Computed values

| formula | symmetry | case | method | theoretical band gap [eV] | expt. |
|---|---|---|---|---|---|
| magnesium germanium arsenide | #122 | - | DFT-HSE06 | 1.5 | - |
| Ti3VC2N2 | C2/m | (010) surface, 7.5 Å film | mBEEF | 0.0 | - |
| MoTa$_{5}$ | #123 | (110) facet, film thickness 6.9 Å | DFT-HSE06 | 0.0 | - |
| Hf$_{2}$Mg$_{2}$Pt$_{3}$ | #166 | (10$\bar{1}$1) facet, film thickness 7.8 Å | DFT-HSE06 | 0.0 | - |
| BaSrAgBi | F-43m | (110) surface, 5.7 Å film | DFT-HSE06 | 0.3 | - |
| Cu$_{2}$Se$_{4}$SnTl$_{2}$ | #42 | (110) facet, film thickness 8.0 Å | DFT-PBEsol | 0.7 | - |
| S$_{2}$Se$_{4}$Sn$_{2}$Zr | #8 | - | HSE06+D3 | 1.0 | - |
| SrHOI | P63mc | (11-20) surface, 8.4 Å film | DFT-HSE06 | 4.7 | - |
| I$_{3}$InMn | - | slab cut parallel to the (110) plane, thickness: approx. 8 Å, indexing: ordered cell, substitution: Cl for outermost I | DFT-HSE06 | 3.1 | - |
| Cu$_{2}$ZnZr | #225 | - | HSE12s | 0.0 | - |
| MoNb$_{8}$V$_{2}$ | - | slab cut parallel to the (100) plane, thickness: approx. 8 Å, indexing: ordered cell, substitution: Ta for outermost V | DFT-r2SCAN | 0.0 | - |
| Sc$_{2}$Si$_{3}$ | #43 | - | N12-SX | 0.0 | - |
| Au$_{2}$BaInSn | #129 | (110) facet, film thickness 7.3 Å | WC | 0.0 | - |
| CuNbRu$_{2}$Ta$_{2}$ | - | slab cut parallel to the (110) plane, approx. thickness 8 Å, Ni instead of the outermost Ru | DFT-HSE06 | 0.0 | - |
| SSeZr | #62 | - | TASK | 1.5 | SSeZr (P-3m1): band gap = 1.46 eV (single crystal, n-type, approximate) |
| Mg2ZnCdS4 | Cm | - | DFT-r2SCAN | 2.8 | - |